{"compound": "rhombohedral O₂₅P₆Si₅", "space_group": "R3̄, No. 148", "system": "conduction-band electrons", "method": "HSE06 + SOC", "Seebeck coefficient at 900 K and a carrier concentration of 1e+18 cm⁻³ [μV/K]": -558, "Seebeck coefficient at 900 K and a carrier concentration of 1e+19 cm⁻³ [μV/K]": -361, "Seebeck coefficient at 900 K and a carrier concentration of 1e+20 cm⁻³ [μV/K]": -175}
{"compound": "tetragonal Ag₂O₄SiZn", "space_group": "I4̄, No. 82", "system": "positive charge carriers (holes)", "method": "r²SCAN + SOC", "remark": "The undoped crystal's own electrons and holes change the coefficient by 10 μV/K or more up to 10¹⁸ per cm³ at 600 K and up to 10¹⁹ at 900 K, and the second set's often at heavier doping and lower temperature too. Those values, of which some even have their sign reversed, hang on the gap, and on giving electrons and holes the same relaxation time. r2SCAN usually makes a gap too narrow. HSE06 gives these bands a gap of 2.06 eV", "Seebeck coefficient at 900 K and a carrier concentration of 1e+18 cm⁻³ [μV/K]": -358, "Seebeck coefficient at 900 K and a carrier concentration of 1e+19 cm⁻³ [μV/K]": 374, "Seebeck coefficient at 900 K and a carrier concentration of 1e+20 cm⁻³ [μV/K]": 470, "Seebeck coefficient at 900 K and a carrier concentration of 1e+21 cm⁻³ [μV/K]": 276}